Compound  Space group  System  Method  Remark  Result
bare silicon (001) surface with a 2×1 reconstruction  -  band of the Ge-B stretch of BH2 bonded to two Ge (mixed with the skeletal bend at GeH bonded to B, Ge and two Si; the higher in wavenumber of 2 such; one mode per cell) at the reacting site after the step BH3(g) → BH2* + H* (at the two atoms of one dimer (bare Ge and bare Ge)), cell area 2.4 nm²  rev-vdW-DF2  the product may have lower forms  wave number (harmonic) 573 cm⁻¹
gas-phase reaction ZnCl(NMe2) → ZnHCl + MeN=CH2  -  -  PBE0-D3(BJ)  -  magnitude of the imaginary frequency at the transition state 729 cm⁻¹; transition-state C-H bond length (bond being broken) 1.619 Å; transition-state Zn-N bond length (bond being broken) 2.019 Å; forming Zn-H bond length in the transition state 1.691 Å
zinc-blende Ge₀.₅Si₀.₅  -  aluminum-for-germanium substitution (Al_Ge), modeled as ordered, q = -1 defects at 1E20/cm³, 300 K, single-mode relaxation-time approximation, no phonon scattering by electrons or holes  r2SCAN + T-matrix and Boltzmann transport  this method missed its lab check on dopants that give free carriers; the real, disordered material conducts heat much less well  upper cutoff frequency for 50% of the cumulative phonon thermal conductivity 1.9 THz; phonon mean free path Λ corresponding to a normalized cumulative thermal conductivity of 50% 820 nm
oxygen interstitial defect in amorphous In-Ga-Zn oxide of metal composition In:Ga:Zn = 10:1:1  -  at a site where it rests at charge 0 as a peroxide ion, with O bonded to In at 2.29 Å, In at 2.37 Å, and O bonded to Zn at 2.07 Å, In at 2.18 Å, In at 2.30 Å, Fermi level at the conduction band minimum, against ½O2  HISS  a learned potential made the glass; not checked against measurements, and a related check on crystals missed; a single hole may be bound too weakly; one site in one model  formation energy in charge state -1 -0.07 eV
substitutional nitrogen impurity (N_O) in amorphous In-Ga-Zn-O of composition In:Ga:Zn = 1:2:1  -  on the O site with neighbors Ga (1.95 Å), Ga (1.98 Å), Zn (2.03 Å) and In (2.16 Å) in the pristine host  hybrid DFT (HSE06)  a learned potential made the glass; not checked against measurements, and a related check on crystals missed; the RPA puts such levels lower in energy; one site in one model  Ec − ε(1-/1+) 0.98 eV
amorphous phase of InGaZnO₄ (270 K/ps quench)  -  O atom (bonded to 2 Ga and 2 Zn; 2.46 Å from the defect) at interstitial H (charge -1; as H on metal; nearest metals Zn at 1.7 Å, In at 1.9 Å, Zn at 2.6 Å, Ga at 2.8 Å and Ga at 3.0 Å)  DFT (r2SCAN)  such values missed their lab check; a learned potential made the glass; usually not the lowest form at this charge  ¹⁷O QCC (C_Q) 3.65 MHz; electric-field-gradient (EFG) asymmetry η 0.71
non-crystalline In-Zn oxide of metal composition In:Zn = 1:5  -  O atom (bonded to 4 Zn at 1.93 to 2.00 Å) (the lower in coupling of 2 such), defect-free, melt-quenched sample 1  r2SCAN with semicore states  such values missed their lab check; a learned potential made the glass  ¹⁷O QCC (C_Q) -2.28 MHz
In-Ga-Zn oxide (amorphous, 5:1:6 metal atomic ratio)  -  In atom (bonded to 7 O; 3.89 Å from the defect) at an O vacancy holding two H (charge 0; as two H on metals; the missing O was bonded to 1 In and 3 Zn; nearest metals Zn at 1.9 Å, Zn at 1.9 Å, In at 2.1 Å, Zn at 2.2 Å and In at 3.6 Å)  HSE06 on r2SCAN geometries  such values missed their lab check, which had only other elements; a learned potential made the glass  ¹¹⁵In C_Q 237 MHz
gaseous Ga(OH2)  -  name: aquagallium  ωB97M-V without VV10//ωB97X-D3(BJ)  -  permanent dipole moment 3.32 D
gas-phase reaction Sn(iPr)(NMe2)3 + H2O → Sn(NMe2)3(OH) + C3H8  -  -  transition-state theory on ωB97M-V//PBE0-D3(BJ)  not checked against measurements; the barrier from the reactants' complex may be much higher  log10(k′/s⁻¹), with k′ the pseudo-first-order rate constant at 100 Pa co-reactant and 200 °C -13.5; log10(k′/s⁻¹), with k′ the pseudo-first-order rate constant at 100 Pa co-reactant and 300 °C -10.6; log10(k′/s⁻¹), with k′ the pseudo-first-order rate constant at 100 Pa co-reactant and 400 °C -8.6
surface reaction HCOOH* + F* ⟶ HCOO* + HF* on the Ir(211) slab  -  -  rev-vdW-DF2  the saddle is mainly another motion than the bond's breaking  breaking O-H bond distance at the TS 1.47 Å; H-F bond length in the transition state (forming bond) 1.01 Å; magnitude of the imaginary frequency at the transition state in the rigid-slab approximation 246 cm⁻¹; Q_ads^TS (Bader, net) -0.61 e; change in forward activation energy on including zero-point energy -0.05 eV
pristine Mo(110)  -  reaction [C6H6N]* + Mo(NtBu)2(NMe2)2 → NMe2* + [C6H6N]Mo(NtBu)2(NMe2)* (Mo(NtBu)2(NMe2)2 = bis(tert-butylimido)bis(dimethylamido)molybdenum) at a full inhibitor layer of aniline (bound by aniline → C6H6N* + ½ H2; 2.6 per nm²), less one molecule per cell,, 1.54 nm² supercell  optB88-vdW//r2SCAN+rVV10  not checked against measurements; an unconfirmed saddle  transition-state energy relative to the separated reactants -0.97 eV; energy barrier with respect to the adsorbed state 0.25 eV
gas-phase dissociative ionization e⁻ + GaMe2(iBu) → GaMe2⁺ + iBu + 2 e⁻  -  -  ωB97M-V//ωB97X-D3(BJ)  not checked against measurements  thermochemical reaction threshold ΔE(0 K) 8.99 eV
parallel bilayer InSe with AbbA BccB stacking  -  stacking sequence read from the bottom up, capital letters denote anions  HSE06-D3(BJ) on r2SCAN+rVV10 geometries  not checked against measurements  change in electrostatic potential from the bottom vacuum to the top vacuum 0.3 mV
bare Co(0001) versus methylated amorphous SiO₂ (a model of SiOCH), with 2.8 Si-CH₃ and 1.4 OH per nm²  -  initial uptake of bis(ethylcyclopentadienyl)ruthenium after the inhibitor bis(dimethylamino)dimethylsilane (100 Pa; a layer with a one-molecule gap in each cell wherever it stays, which leaves Co(0001) and SiOCH with none), P_prec = 10 Pa  transition-state theory on optB88-vdW//r2SCAN+rVV10 (no better than guessing on published processes)  r2SCAN+rVV10 missed its lab check on sticking probabilities; first steps on ideal surfaces, not a film's selectivity; one patch of a glass that a learned potential made; the limits are for a further step that takes 1 s or no time; the slab may have a lower form; this approach missed its lab check on selectivity; uptake on Co(0001) may be too high; uptake on SiOCH may be too high  lower limit of log10 r_uptake(Co(0001)) − log10 r_uptake(SiOCH) at 150 °C 14.3; orders of magnitude by which uptake on Co(0001) is faster than on SiOCH at 150 °C, upper limit 18.0
NiPdSi  P6̄2m  r2SCAN lattice parameters and atomic positions  r2SCAN + Boltzmann transport with a constant mean free path  not checked against measurements  transverse orbital magnetoresistance Δρ/ρ at Bλ = 100 T nm (averaged over three axes) 1.3 %; transverse orbital magnetoresistance Δρ/ρ at Bλ = 1000 T nm (averaged over three axes) 47 %; orbital Δρ∥/ρ0 averaged over three axes at Bℓ = 100 T·nm 0.42 %; orbital Δρ∥/ρ0 averaged over three axes at Bℓ = 1000 T·nm 11 %